Computed values

Within DFT (r2SCAN), interfacial Mg in the Mo(110)/SiO₂(0001) coincidence interface (crystalline SiO₂, α-quartz structure, O-terminated) (most stable site, one solute atom per 1.19 nm², matched at 17:6 surface cells, rotated by 4.7°, SiO2 strained by -0.9% and -4.3%) (remark: an idealized interface, with no sites tried inside the SiO2; the partner has distorted) is found to have a shortest Mg–O interatomic distance involving the solute of 1.98 Å, a Mg solute charge from Bader analysis of 1.72 e and a Voronoi volume of the Mg solute of 13.2 Å3.